{"compound": "a proton bound to O at the 180° domain wall on (110) in polar orthorhombic (Pca21) Hf0.5Zr0.5O2", "system": "with the tetragonal pattern reversed and the polar layers in register, cations ordered in planes that alternate along c, charge +1, defect at (0.25, 0.75, 0.25) of the non-polar parent's cell, 3-fold O site, one defect per 74 Å² of wall, wall moving with oxygen crossing the cation plane", "method": "PBEsol on r2SCAN+rVV10 geometries", "remark": "not checked against measurements; depends on the cell's width; uncorrected for its images' field, which can attract the wall", "activation energy for the domain wall to step through the defect (easier direction) [eV]": 0.185, "activation energy of the single wall step that crosses the defect, taken in the harder direction [eV]": 0.270, "overall activation energy for the domain wall to cross the defect, easier direction [eV]": 0.398, "overall barrier to wall passage through the defect, higher-barrier direction [eV]": 0.398}
{"compound": "a vacancy of N at the 180° domain wall on (11-20) in wurtzite GaN", "system": "the armchair inversion boundary, charge +1, one defect per 114 Å² of wall, wall moving held flat", "method": "PBEsol on r2SCAN+rVV10 geometries", "remark": "not checked against measurements; uncorrected for its images' field, which can attract the wall", "activation energy for the domain wall to step through the defect (easier direction) [eV]": 1.895, "activation energy of the single wall step that crosses the defect, taken in the harder direction [eV]": 1.895, "overall activation energy for the domain wall to cross the defect, easier direction [eV]": 2.458, "overall barrier to wall passage through the defect, higher-barrier direction [eV]": 2.459}